First-principles data

Calculations on a two-dimensional (2D) nanosheet of ordered GeSe0.25S0.25Te0.5 with PET-MAD-S 1.6 (machine-learned potential) (remark: doubtful: it relaxed to a cell whose proportions differ from the given one's by over 8%) yield an energy of mixing from Ge2SeTe and Ge2STe as such sheets of -0.141 meV/atom.